{"formula": "Ti6RhSn2", "sg": "P-62m", "xc": "r²SCAN", "remark": "metallic, and in good metals electrons carry most of the heat", "ratio of bulk to shear moduli (K/G)": 2.18, "longitudinal sound velocity [km/s]": 5.65, "sound velocity vT (shear mode) [km/s]": 3.01, "average acoustic velocity [km/s]": 3.37, "θ_Debye [K]": 383, "κL,min [W/(m·K)]": 0.95}
{"formula": "Sr3MoN4", "sg": "C2/c", "xc": "r²SCAN", "ratio of bulk to shear moduli (K/G)": 2.46, "longitudinal sound velocity [km/s]": 4.99, "sound velocity vT (shear mode) [km/s]": 2.56, "average acoustic velocity [km/s]": 2.87, "θ_Debye [K]": 321, "κL,min [W/(m·K)]": 0.80}
{"formula": "BaMg4Mn6O15", "sg": "Im-3m", "xc": "r²SCAN+U", "remark": "metallic, and in good metals electrons carry most of the heat", "ratio of bulk to shear moduli (K/G)": 1.77, "longitudinal sound velocity [km/s]": 7.16, "sound velocity vT (shear mode) [km/s]": 4.06, "average acoustic velocity [km/s]": 4.52, "θ_Debye [K]": 607, "κL,min [W/(m·K)]": 1.7}
{"formula": "FeCu3Al4", "sg": "P4/mmm", "xc": "r²SCAN", "remark": "metallic, and in good metals electrons carry most of the heat", "ratio of bulk to shear moduli (K/G)": 1.87, "longitudinal sound velocity [km/s]": 6.32, "sound velocity vT (shear mode) [km/s]": 3.53, "average acoustic velocity [km/s]": 3.93, "θ_Debye [K]": 503, "κL,min [W/(m·K)]": 1.4}